DFT results

Task: estimate the r2SCAN result for Y-doped polar orthorhombic ZrO2 (Pca2₁) with Y on 6.25% of cation sites and charge-compensating vacancies on 1.56% of O sites ((111) film, -1% biaxial strain, Zr30Y2O63 SQS cell, single domain, axis 1 = long axis, axis 3 ∥ P (fluorite reference)) (remark: not checked against measurements).
Answer: piezoelectric charge constant d33,f of a clamped film, perpendicular to the film plane -2.83 pm/V

Task: estimate the r2SCAN result for an interstitial F atom in monoclinic ZrO2 (P2_1/c) (lowest-energy configuration for each charge state) (remark: not checked against measurements).
Answer: trace of the relaxation volume tensor for q = -1, EF at the VBM 3.8 Å3, relaxation volume ΔV_rel of the -1 charge state, Fermi energy at the conduction band edge 3.7 Å3, dE_f/dε_∥ ((001) biaxial strain, tension positive, charge state -1, EF = E_VBM) 8 meV/% and rate of change of formation energy with axial tensile strain, stress applied along [100] only, charge -1, electron chemical potential at the valence band maximum -15 meV/%

Task: estimate the HSE06 result for Ga-substituted wurtzite Al0.67Sc0.33N (33.3% cation-site substitution) (stress-free, Sc16Al16Ga16N48 SQS supercell, one configuration) (remark: not checked against measurements).
Answer: cell parameter a 3.280 Å and lattice constant c 5.110 Å

Q: What does r2SCAN on r2SCAN+rVV10 geometries give for free-standing HfO2(111) (cubic P-43m parent phase, thickness of 5 cation layers) (both faces clean, not allowed to lower its symmetry) (remark: not checked against measurements; keeps its phase only while its symmetry is held)?
A: The surface formation energy (mean of both faces) is 1.24 J m-2, the ΔE_tot w.r.t. the bulk P21/c phase is 518.9 meV per cation and the abs. face-to-face vacuum-level offset is 0.05 eV.

Q: What does RPBE on r2SCAN+rVV10 geometries give for one W atom on free-standing pristine monolayer 1H-MoTe2 (remark: not checked against measurements; a trap on the path costs more to leave; assumes that the spin changes freely)?
A: The penetration barrier through the sheet from the landing site is 0.31 eV.

Task: estimate the transition-state theory on r2SCAN+rVV10 result for the reaction O-H* + SnCl4 → O-SnCl3* + HCl on NH2/OH/NH-terminated amorphous Si2N2O (1.7, 3.4 and 3.4 groups/nm², respectively) (surface cell area 1.18 nm², p = 10 Pa) (remark: this method missed its lab check on sticking probabilities; its edge-sharing tetrahedra may be unusually reactive; one patch of a glass that a learned potential made; the slab has a lower form; with estimated vibrations).
Answer: Arrhenius activation energy of the reaction from the adsorbed state at 250 °C 0.86 eV, log₁₀ of the Arrhenius prefactor for the surface reaction starting from the adsorbed state, in s⁻¹, at 250 °C 12.5, log10 of the forward rate constant from the adsorbed state (s⁻¹) at 250 °C 4.2, decadic logarithm of the reverse reaction rate constant, k in s⁻¹, at 250 °C 11.7 and lg of the reactive collision probability at the surface at 250 °C -2.1

Task: estimate the harmonic transition-state theory on rev-vdW-DF2 result for the reaction cyclo[CCH(O)CH2CH2CCHCHCH]* → cyclo[C(O)CCHCHCHCCH2CH2]* + H* on Rh(211) (remark: this method missed its lab check on barriers).
Answer: lg(k_fwd/s⁻¹) at 200 °C 9.2, lg(k_fwd/s⁻¹) at 300 °C 10.0, lg(k_fwd/s⁻¹) at 400 °C 10.6 and log10 of the site-normalized backward rate constant in s⁻¹ at unit coverages, 300 °C 6.1

Task: estimate the ωB97M-V/C-PCM//B3LYP-D4 result for the aqueous cleavage of the Si-O bond of Si(OSiH3)2(CH3)-OSiH3 (a cluster model of a low-k organosilicate) by HO2⁻ (keeping its O-O bond) (3 further explicit waters, etchant at 1 mol/L, associative path) (remark: this method missed its lab check).
Answer: ΔG‡ at 25 °C (maximum rise in G from the reactants or any prior minimum) 51.5 kJ/mol and log10 of the per-bond transition state theory rate in s⁻¹ at 25 °C in 1 M etchant 3.8

Task: estimate the HSE06 ΔSCF on r2SCAN geometries result for an O atom (neighbours Ga at 1.84 Å (which has 4 O), Ga at 1.85 Å (3 O), In at 2.13 Å (6 O); 2.73 Å from the defect) at an O vacancy holding one H (charge +1; as H on metal; the missing O was bonded to 2 Ga and 1 Zn; nearest metals Ga at 1.8 Å, Ga at 2.1 Å, Ga at 3.2 Å, Zn at 3.4 Å and Zn at 3.4 Å) in a-In–Ga–Zn–O with cation ratio In:Ga:Zn = 1:1:2 (remark: not checked against measurements; a learned potential made the glass; includes a lasting rearrangement of the glass; without the cell's charged background, about 0.2 eV higher per unit of positive charge).
Answer: O 1s binding energy relative to the average for oxygen in the defect-free film 0.46 eV

Task: estimate the scalar-relativistic r2SCAN result for an isolated neutral Rh–Os atom pair (most stable electronic state found, plus sign indicates excess positive charge on the Os side).
Answer: dipole moment μ at an interatomic distance of 0.9 Å 0.07 D, dipole moment μ at an interatomic distance of 1 Å -0.21 D, dipole moment μ at an interatomic distance of 1.1 Å -0.54 D, dipole moment μ at an interatomic distance of 1.2 Å -0.65 D, dipole moment μ at an interatomic distance of 1.3 Å -0.58 D and dipole moment μ at an interatomic distance of 1.4 Å -0.37 D

Task: estimate the r2SCAN+rVV10//rev-vdW-DF2 result for the reaction HCOOH* → COOH* + H* on Ir(111) (remark: not checked against measurements).
Answer: energy change of the surface reaction, each species adsorbed on its own -0.87 eV

Q: What does r2SCAN give for Ta (Im-3m) (equitriaxial tensile stress state) (remark: past the first instability in r2SCAN)?
A: The shortest Ta–Ta bond length at peak stress among bonds present in the unstrained crystal is 3.38 Å and the longest Ta–Ta bond length at peak stress (bonds as defined in the unstrained crystal) is 3.90 Å.

Task: estimate the r2SCAN result for ZrO2 with the monoclinic P21/c structure and dual cation substitution by Y (6.25%) and Nb (6.25%) (stress-free, Zr28Y2Nb2O64 SQS supercell, one configuration) (remark: not checked against measurements).
Answer: ⟨ε∞⟩ 4.89

Q: What does r2SCAN give for an O atom (bonded to 1 In, 2 Ga and 1 Zn; 3.16 Å from the defect) at an O vacancy (charge +2; the missing O was bonded to 2 In and 1 Ga; nearest metals Ga at 2.2 Å, In at 2.5 Å, In at 2.6 Å, Ga at 3.1 Å and In at 3.4 Å) in a-In–Ga–Zn–O with cation ratio In:Ga:Zn = 1:4:1 (remark: not checked against measurements; a learned potential made the glass; without the cell's charged background, about 0.2 eV higher per unit of positive charge; with the core hole its sign may differ)?
A: The O 1s XPS binding energy shift (initial-state approximation) referenced to the mean of all O sites in the defect-free film is 0.08 eV and the O 1s binding energy shift without final-state effects, relative to the same atom in the absence of the defect is 0.34 eV.

Task: estimate the r2SCAN + transition-state theory with r2SCAN vibrations result for ZrAl3 (I4/mmm) (tetragonal D0_23, Zr excess of 0.2 at.%) (remark: this method missed its lab check on diffusion in compounds; a lower path may exist).
Answer: activation energy for net-transport (non-tracer) diffusion of Zr in the basal plane at 300 °C 2.35 eV, lg(D⊥c/(cm²/s)) of Zr, net-transport non-tracer diffusivity, T = 100 °C -36.4, lg(D⊥c/(cm²/s)) of Zr, net-transport non-tracer diffusivity, T = 300 °C -25.3, lg(D⊥c/(cm²/s)) of Zr, net-transport non-tracer diffusivity, T = 400 °C -22.3, basal-plane Arrhenius prefactor of the net-transport diffusivity of Zr, not tracer 2e-05 cm²/s and activation volume for Zr diffusion perpendicular to the c axis, net transport rather than tracer 0.83 atomic volumes

Task: estimate the r2SCAN result for a complex of substitutional S and an interstitial Cl atom in Si (overall spin moment 0 μB when the defect charge is +1, 1 μB when it is 0) (remark: it has rearranged away from the named sites).
Answer: configuration coordinate displacement ΔQ for the +1/0 transition 7.24 amu^½ Å and maximum atomic displacement between charge states +1 and 0 0.84 Å

Q: What does r2SCAN+rVV10 give for hexafluoroacetylacetone (enol) adsorbed on model SiOCH: methylated a-SiO2, 2.8 Si-CH3 nm⁻², 1.4 OH nm⁻² (in-plane cell area 1.45 nm²) (remark: one patch of a glass that a learned potential made; the slab may have a lower form)?
A: The shortest adsorbate–surface O–H distance (O of the adsorbate, H of the surface) is 1.85 Å and the total Bader charge of the adsorbed molecule is -0.01 e.

Q: What does PBE0-D3(BJ)//ωB97X-D3(BJ) give for the gas-phase dissociative electron attachment e⁻ + c-C3H6 → C3H5 (SMILES [CH]1CC1) + H⁻ (parent molecule: cyclopropane) (remark: not checked against measurements)?
A: The thermochemical threshold at 0 K is 3.86 eV.

Q: What does r2SCAN+rVV10 give for the originally adsorbate-free (111) facet of bixbyite Y2O3 after an uptake of 9.3 HF per nm² (1.94 nm² slab cell) (remark: a rebuilt layer, which a real surface needn't reach; from a provisional projection)?
A: The pre-modification mean ICOHP of the back bonds to O that survive, at surface Y that becomes bonded to 1 added F is -3.55 eV and the ICOHP_avg,after of retained Y–O back bonds for surface Y coordinated by 1 added F is -3.29 eV.

Q: What does PBE0-D3(BJ)//ωB97X-D3(BJ) give for the reaction MoFCl2(g) + e⁻ → MoFCl(g) + Cl⁻(g) (remark: not checked against measurements)?
A: The thermochemical threshold at 0 K is 0.53 eV.

Task: estimate the BEEF-vdW on rescaled rev-vdW-DF2 geometries result for Si-terminated ZrSi2(021) with one Zr atom 4.6 Å below the surface replaced by O (axes c < a < b, O relaxes off the site) (remark: the same calculation in rev-vdW-DF2 missed its lab check on pure metals).
Answer: energy to replace one zirconium atom with oxygen, using gaseous H2O minus H2 as the source and solid zirconium as the sink 4.35 eV

Task: estimate the DD-PBE0 on HSE06 geometries result for S at the O position in cubic In2O3 (charge +3, spin 1/2, about C1 symmetry, nucleus: In with 5 O at 2.07 to 2.25 Å and 1 S at 2.63 Å, 2.63 Å from the atom with the most spin) (remark: this charge is never the stable one).
Answer: ¹¹⁵In nuclear quadrupole coupling constant 234 MHz and net unpaired spin inside the atomic Voronoi polyhedron -0.001 electrons

Q: What does PBEsol on HSE06 geometries give for the model's only O atom bonded to two Hf, one In and one Zn in the amorphous In3GaZn2O8 in a stack of HfO2 on In3GaZn2O8 (both amorphous) (remark: atoms' shifts narrowly missed their lab check; one small model of the interface)?
A: The initial-state ΔEB(O 1s) relative to the mean EB inside amorphous In3GaZn2O8 is 0.00 eV.

Q: What does RPBE + dilute-defect thermodynamics with r2SCAN vibrations give for a native Al interstitial in Al3Pt2 (P-3m1) (lowest-energy non-dumbbell interstitial found, in an open site) (remark: not checked against measurements)?
A: The log10 of the equilibrium defect concentration per lattice site at 400 °C in the stoichiometric crystal is -9.8, the log10 of the equilibrium defect site fraction (per lattice site) at 400 °C, 0.2 at.% Al excess is -6.1 and the log10 of the equilibrium defect site fraction (per lattice site) at 400 °C, 0.2 at.% Pt excess is -14.7.

Q: What does HSE06-D3(BJ)//r2SCAN+rVV10 with a ωB97M-V cluster correction give for the etch step (*Ge)2(*GeH)GeH + H2(g) → (*Ge)2GeH2 + *GeH2 (H2 breaking the Ge-Ge dimer bond) on Ge(100)-(2×1):H with one H per dimer atom (A_cell = 1.28 nm²) (remark: r2SCAN+rVV10 missed its lab check on barriers)?
A: The energy barrier from the adsorbed reactants to the transition state is 2.05 eV, the TS energy relative to isolated reactants is 2.03 eV and the reverse barrier is 2.11 eV.

Q: What does rev-vdW-DF2 give for cyclo[CH(SiCl2)CHCHCHCH]/TaSi2(10-12) adsorption system (Si-terminated surface)?
A: The length of the Si–C bond in the adsorbed state is 1.92 Å and the longest C–C bond in the adsorbed species is 1.55 Å.

Q: What does optB88-vdW//r2SCAN+rVV10 give for the reaction O-[C4H12NSi]* + MoO2Cl2 → O-MoOCl2(O[C4H12NSi])* at a full inhibitor layer of bis(dimethylamino)dimethylsilane (bound by SiMe2(NMe2)2 + H* → SiC4H12N* + C2H7N; 1.8 per nm²), less one molecule per cell, on a-Al2O3 with an OH site density of 7.2 sites/nm² (in-plane cell area 1.11 nm²) (remark: not checked against measurements; an unconfirmed saddle; one patch of a glass that a learned potential made; other bonds change too; the slab has a lower form)?
A: The ETS relative to the separated reactants is -0.34 eV and the Ea from the adsorbed state is 1.04 eV.

Q: What does PBEsol on r2SCAN geometries give for the mean line of the regular O atoms 3 to 5.5 Å from the metal in the monoclinic HfO2(010) in a stack of monoclinic HfO2(010) between TiN(001) electrodes with 7.5 more O per nm² (remark: one small model of the interface)?
A: The standard deviation of the initial-state O 1s core-level shift across atoms is 0.21 eV.

Task: estimate the RPBE ΔSCF on r2SCAN+rVV10 geometries result for a surface Si atom (bonded to 4 Ni and Si, and to C of the adsorbate; level with the adsorbate-free surface's top heavy atom) beside intact adsorbed acetic acid on bare NiSi(010), in the setting Pnma, whose b is the shortest axis (coverage 0.89 per nm²) (remark: its lab check passed, but had no case like this; the thin slab distorts; the surface is metastable, as it has a lower form; at best metastable, as a reacted form is lower).
Answer: binding energy of the Si 2p3/2 photoemission line (zero at the Fermi level, calibrated using one measured line) 99.29 eV and Si 2p3/2 BE shift from the substrate signal -0.39 eV

Task: estimate the harmonic transition-state theory on r2SCAN+rVV10//rev-vdW-DF2 result for the surface reaction Ni(CH2CHCH2)2_ads → Ni(CH2CHCH2)_ads + CH2CHCH2_ads at the Al/Ni-terminated (110) surface of NiAl (remark: the same calculation in rev-vdW-DF2 missed its lab check on barriers).
Answer: lg(k_fwd/s⁻¹) at 200 °C 10.9, lg(k_fwd/s⁻¹) at 300 °C 11.4, lg(k_fwd/s⁻¹) at 400 °C 11.7, log10 of the site-normalized backward rate constant in s⁻¹ at unit coverages, 300 °C 6.0 and log10 of the reaction probability per incident gas molecule at 300 °C 0.0

Q: What does r2SCAN+rVV10//rev-vdW-DF2 give for solid C2H8Br2Si2 (SMILES Br[SiH2]CC[SiH2]Br) (orthorhombic molecular crystal in Pbca with 4 formula units in the unit cell) (remark: the same calculation in rev-vdW-DF2 missed its lab check on differences between like compounds)?
A: The electronic sublimation energy (no vibrational corrections) is 82.4 kJ/mol and the ΔH_sub(298 K) is 77.7 kJ/mol.

Q: What does HSE06 give for H interstitial in amorphous In-Zn-O (In:Zn = 2:1) (average of 3 sites, each coordinated by 2 Zn) (remark: a learned potential made the glass; not checked against measurements; in r2SCAN it would probably ionise first at some sites; a larger cell would probably lower r2SCAN's barrier at some sites)?
A: The minimum one-step diffusion barrier for H hopping between metal neighbors in the -1 charge state is 1.44 eV.